First-principles data

the gas-phase ion-pair formation e⁻ + GaH3(NMe3) → GaH2(NMe3)⁺ + H⁻ + e⁻; PBE0-D3(BJ)//ωB97X-D3(BJ) (remark: not checked against measurements); thermochemical threshold Eth(0 K) 8.17 eV
otherwise clean GaN(11-20), reaction H2O(g) + H* → OH* + H2(g) (exchange with a surface group; the molecule's H atom bonds to the surface group's H atom, and the rest of the molecule stays on the surface) at a surface Ga atom, slab area 1.14 nm² per cell; transition-state theory on HSE06-D3(BJ)//r2SCAN+rVV10 (remark: not checked against measurements; the barrier may be largely the molecule's release from another site); log10 of the pseudo-first-order rate constant (s⁻¹) for reaction of a free site with the gas at 1 Torr and 700 °C 1.0; log10 of the pseudo-first-order rate constant (s⁻¹) for reaction of a free site with the gas at 1 Torr and 900 °C 1.3; log10 of the pseudo-first-order rate constant (s⁻¹) for reaction of a free site with the gas at 1 Torr and 1100 °C 1.5; log10 surface reaction rate constant (s⁻¹, from the adsorbed state, 700 °C) 3.9; log10 surface reaction rate constant (s⁻¹, from the adsorbed state, 900 °C) 5.6; log10 surface reaction rate constant (s⁻¹, from the adsorbed state, 1100 °C) 6.7
an isolated pair of neutral Rb and Zr atoms, lowest electronic state found, relative to the separate atoms; scalar-relativistic MP2 (remark: not checked against measurements); E_int at R = 2.4 Å 1.000 eV; E_int at R = 2.6 Å 0.413 eV; E_int at R = 2.8 Å 0.079 eV; E_int at R = 3 Å -0.121 eV
Ru5 cluster on Ru(0001), lowest-energy isomer identified, without surface reaction; GGA-PBEsol (remark: the same calculation in r2SCAN+rVV10 missed its lab check; a larger cell may hold a lower, longer shape); detachment energy of one atom to an isolated adatom 1.02 eV